Simulation summary

Si(001)-(2×1) surface terminated with hydrogen except at the reaction site, band of the Ge-N stretch of NH2 bonded to Ge (mixed with the wag of NH2 bonded to Ge; one mode per cell) at the reacting site after the step NH3(g) → NH2* + H* (at the two atoms of one dimer (bare Ge and bare Ge)), 2.4 nm² cell | rev-vdW-DF2 (remark: the product may have lower forms) | average bond length for the stretching mode 1.875 angstrom
bare Rh(111), surface Rh atom (bonded to H and 9 Rh, and to Al of the adsorbate; 0.1 Å above the adsorbate-free surface's top heavy atom; one of 3 alike) beside intact adsorbed AlH3(NMe3), coverage 1.01 per nm² | RPBE ΔSCF on r2SCAN+rVV10 geometries (remark: its lab check passed, but had no case like this; partly dissociated, with a bond stretched by over 18%) | Rh 3d5/2 core-level binding energy relative to E$_F$ (calibrated against one experimental peak) 307.25 eV | Rh 3d5/2 binding energy shift relative to the substrate peak 0.03 eV
adsorbate-free Mo(110), band of the bend of CH bonded to two C and two Mo (mixed with the C-C stretch of CH bonded to two C and two Mo; the 5th highest in wavenumber of 7 such; 2 modes per cell) at the reacting site after the step RuCp2 → Ru(C5H5)* + C5H5*, 1.1 nm² cell | rev-vdW-DF2 (remark: not checked against measurements; the product may have lower forms) | absolute IR intensity A per cell (E-field perpendicular to the surface) 0.6 km/mol
neutral aqueous hydrolysis of Si(OSiH$_3$)(OH)$_2$–OSiH$_3$ (a cluster mimicking SiO$_2$) at the Si–O bond, 6 further explicit waters, in pure water, associative path | PBE0-D3(BJ)/SMD//B3LYP-D4 (remark: this method missed its lab check; in ωB97M-V/SMD it lies below a neighboring minimum, so is no barrier from that side) | ΔG at 25 °C from the separated reactants to the first transition state (Si–O bond formation with hydrogen transfer) 67.1 kJ/mol | TS3 free energy vs. free reactants (Si-O bond rupture, 25 °C) 69.9 kJ/mol
reaction Ir(EtCp)(chd)* → Ir(EtCp)* + chd* on Ir(211) precovered with 5.5 H per nm², 1.82 nm² cell, chd: 1,3-cyclohexadiene | harmonic transition-state theory on RPBE//rev-vdW-DF2 (remark: an adsorbate's ring lies on the surface, and has nearly left its metal; DFT didn't follow the whole path; the saddle is mainly another motion than the bond's breaking; may be too fast, as any rise to the separated fragments isn't counted) | log10 of the rate constant of the forward reaction in s⁻¹ at 200 °C -1.4 | log10 of the rate constant of the forward reaction in s⁻¹ at 300 °C 1.3 | log10 of the rate constant of the forward reaction in s⁻¹ at 400 °C 3.1
cubic KTaO$_3$ (Pm$\bar{3}$m), cubic perovskite structure, in shear on (001) along [110], other stresses relaxed | r²SCAN (remark: past the first instability in r2SCAN) | length of the most stretched K–O bond at 28% shear strain 3.141 angstrom | length of the most stretched K–O bond at 31.5% shear strain 3.190 angstrom | length of the most stretched K–O bond at 35% shear strain 3.241 angstrom | length of the most stretched K–O bond at 38.5% shear strain 3.300 angstrom | length of the most stretched K–O bond at 42% shear strain 3.364 angstrom | length of the most stretched K–O bond at 45.5% shear strain 3.434 angstrom
fluorinated monoclinic ZrO$_2$($\bar{1}$11) surface at a F coverage of 18.0 nm⁻², top Zr atom (originally bonded to 6 F; already out on the surface, 6.4 Å from its lattice site) carrying 1 PMe3, in a rebuilt form of the surface, 1.33 nm² cell | r2SCAN+rVV10 (remark: a state may be metastable; the surface has many rebuilt forms, and lower ones may exist; the surface is metastable, as it has a lower form) | Zr Bader charge 2.74 e | total ligand charge from Bader analysis 0.26 e | Δz(Zr), outward positive -0.15 angstrom | shortest Zr–surface bond length 2.08 angstrom | number of unbroken bonds between the Zr atom and the surface 3
the gas-phase ion-pair formation e⁻ + GeCl2(NMe2)2 → GeCl2(NMe2)⁻ + NMe2⁺ (rearranged) + e⁻ | ωB97M-V//ωB97X-D3(BJ) (remark: not checked against measurements) | thermochemical onset at 0 K 5.66 eV
a-Zn$_2$SiO$_4$, reaction Si-O + NH3 → Si-NH2 + H-O of one molecule with one Si-O bond, at one 1.63 Å bond picked for a low transition state, with the attacked Si bonded to 4 O, and the leaving O to 1 Si and 2 Zn at angles of 112° and 141° to the bond | transition-state theory on r2SCAN+rVV10 (remark: not checked against measurements; a learned potential made the glass; other bonds change too; the search is unsure in glasses with a metal; rough, as the saddle's unstable mode wasn't resolved; the attacked bond doesn't fully break; includes a lasting rearrangement of the glass; no tunnelling or back reaction) | log10 of the rate in s⁻¹, normalized per bond, at the equilibrium gas loading for 1 bar and 400 °C 0.0 | log10 of the rate in s⁻¹, normalized per bond, at the equilibrium gas loading for 1 bar and 900 °C 2.2
TiSi2 (Cmcm), free-standing 1.04 nm diameter [100] nanowire, 21 atoms per repeat, as Ti7Si14 | RPBE on rescaled r2SCAN geometries (remark: this method missed its lab check on elements' work functions) | electron work function 4.38 eV
monoclinic HfO2 (P21/c), Nb on Hf's site next to interstitial F, charge +1, spin 1/2, about C1 symmetry, nucleus: Hf with 7 O at 2.05 to 2.26 Å, 3.01 Å from the atom with the most spin | HSE06 | atomic spin population (Voronoi partitioning) -0.006 electrons | atomic d spin population ρ$_d$ (PAW sphere) -0.005 electrons
amorphous Ga-Zn mixed oxide with a molar Ga-to-Zn ratio of 5:1, O atom (bonded to 3 Ga; to 4 Ga without the defect; 2.88 Å from the defect) at an O vacancy with one H 3.9 Å away (charge -1; as H on metal; the missing O was bonded to 2 Ga and 2 Zn; the metals nearest to the vacant site are Ga at 1.4 Å, Ga at 1.7 Å, Ga at 2.1 Å, Ga at 3.0 Å and Ga at 3.6 Å) | LAK on r2SCAN geometries (remark: such values missed their lab check; a learned potential made the glass; metals trap two of the electrons) | oxygen-17 quadrupolar coupling C_Q 4.38 MHz